Simulation summary

* Ti2TaVC4 (P2/m): r2SCAN meta-GGA elastic constant C46 16.9 GPa
* RbCu2TaSe4 (Ama2): r²SCAN+rVV10 electron m* (∥ a) 1.1 m_0, c-axis electron effective mass 1.8 m_0, b-axis electron effective mass 9.1 m_0
* KTlMn2Cl6 (C2/c): r²SCAN+U+rVV10 effective mass of holes at 13° to the ab-plane normal 8.8 m_0, effective mass of holes at 13° to the a-axis 17 m_0, hole effective mass along the b axis 23 m_0
* Ca3La2Sb3O14 (C2/m): r2SCAN meta-GGA ⟨q_Bader⟩(Ca) 1.62 e, ⟨q_Bader⟩(La) 2.18 e, ⟨q_Bader⟩(Sb) 3.08 e, ⟨q_Bader⟩(O) -1.32 e
* Na4Y3MnS8 (R-3m): r2SCAN meta-GGA ΔH_f -1.85 eV atom⁻¹
* Co2VSi (P4/mmm): r2SCAN meta-GGA Co 3d projected DOS at the Fermi level (states/eV per Co atom) 0.45, V 3d projected DOS at the Fermi level (states/eV per V atom) 0.78, Si 3p projected DOS at the Fermi level (states/eV per Si atom) 0.041
* InGa2Al2 (C2/m): r2SCAN meta-GGA ε_2 at 0.5 eV excluding the intraband (Drude) term 61, ε_2 at 0.75 eV excluding the intraband (Drude) term 63, ε_2 at 1 eV excluding the intraband (Drude) term 69, ε_2 at 1.25 eV excluding the intraband (Drude) term 64, ε_2 at 1.5 eV excluding the intraband (Drude) term 60, ε_2 at 2 eV excluding the intraband (Drude) term 49
* Sr2PdAu4Ge3 (P-4m2): r2SCAN meta-GGA Sr 4d projected DOS at the Fermi level (states/eV per Sr atom) 0.36, Pd 4d projected DOS at the Fermi level (states/eV per Pd atom) 0.38, Au 5d projected DOS at the Fermi level (states/eV per Au atom) 0.14, Ge 4s projected DOS at the Fermi level (states/eV per Ge atom) 0.055, Ge 4p projected DOS at the Fermi level (states/eV per Ge atom) 0.64